## orthorhombic Ni4SiY in Cmmm, (201) facet, spin-restricted
r²SCAN results
surface energy γ: 2.0 J/m^2

## monoclinic As2BaIr in P21/m, (100) facet
r²SCAN results
surface energy γ: 0.6 J/m^2

## monoclinic Al2CaMgN6Si2 in P21, (001) facet
r²SCAN results
surface energy γ: 1.9 J/m^2

## trigonal NaS3Zr2 in P-3m1, (01-11) facet
r²SCAN results
surface energy γ: 0.7 J/m^2

## orthorhombic B3Co2NiTaW2 in Pnma, (121) facet, spin-restricted
r²SCAN results
surface energy γ: 3.5 J/m^2

## CsLaIr4Ge4 in P4/nmm, (001) surface
r²SCAN results
surface energy γ: 0.3 J/m^2

## tetragonal C3MgN2Si4 in I-4m2, (118) facet
r2SCAN+rVV10 results
surface energy γ: 3.0 J/m^2

## trigonal AlPdTe2 in P-3m1, (0001) facet
r2SCAN+rVV10 results
surface energy γ: 0.1 J/m^2

## monoclinic CsPd2Sb2 in C2/m, (001) facet
r²SCAN results
surface energy γ: 0.3 J/m^2

## CuP2O6 in C2/c, (100) surface
r²SCAN results
surface energy γ: 0.1 J/m^2

## monoclinic Cd8CuHg2MoSe4Te8 in Cm, (001) facet
r2SCAN+rVV10 results
remark: may be polar
surface energy γ: 0.4 J/m^2

## orthorhombic HLi23N8 in Pmn21, (110) facet
r²SCAN results
surface energy γ: 0.9 J/m^2

## rhombohedral Al3GaTe5 in R32, (11-20) facet
r2SCAN+rVV10 results
surface energy γ: 0.2 J/m^2

## monoclinic Co3IrP2Si2 in P21, (10-1) facet, spin-restricted
r²SCAN results
surface energy γ: 1.9 J/m^2

## inverse spinel copper(II) gallate in Imma, (100) facet
r2SCAN+U+rVV10 results
remark: may be polar
surface energy γ: 2.4 J/m^2

## cubic AsPtSc in F-43m, (110) facet
r²SCAN results
surface energy γ: 1.4 J/m^2

## trigonal Ga2Ni2Si in P3m1, (01-12) facet, spin-restricted
r²SCAN results
surface energy γ: 1.4 J/m^2

## monoclinic Al5C20N4PSi18 in Pm, (10-1) facet
r²SCAN results
remark: may be polar
surface energy γ: 3.1 J/m^2

## Nb4Al in Fmmm, (013) surface
r²SCAN results
surface energy γ: 2.3 J/m^2

## KMo4O6 in P4/mbm, (100) surface
GGA-PBEsol results
surface energy γ: 0.9 J/m^2

## cubic manganese(II) arsenate (Mn3(AsO4)2) in P4332, (211) facet
r2SCAN+U results
remark: may be polar
surface energy γ: 1.0 J/m^2

## orthorhombic GaGe7NbTi3 in Imm2, (114) facet
r²SCAN results
surface energy γ: 1.2 J/m^2

## Ti2Se3S in R-3m, (10-14) surface
r²SCAN results
surface energy γ: 0.5 J/m^2

## rhombohedral AlMg12Se16Zn3 in R3m, (01-12) facet
r²SCAN results
surface energy γ: 0.5 J/m^2